{"compound": "monoclinic Al2Si2O7", "space_group": "C2/c", "method": "DD-r2SCANH", "excess of the least direct gap over the band gap by DD-r2SCANH [eV]": 0.00}